When CB electrons in trigonal GaSnSbO6 [P-31c] is calculated with HSE06+SOC, the S (300 K, doping 1e+18 cm⁻³) is -305 uV/K, the S (300 K, doping 1e+19 cm⁻³) is -129 uV/K and the S (300 K, doping 1e+20 cm⁻³) is -33 uV/K.
We ran HSE06+SOC on holes in CaP2N4 [Cc] and found that its S (300 K, doping 1e+18 cm⁻³) is 612 uV/K, its S (300 K, doping 1e+19 cm⁻³) is 414 uV/K, its S (300 K, doping 1e+20 cm⁻³) is 226 uV/K and its S (300 K, doping 1e+21 cm⁻³) is 85 uV/K.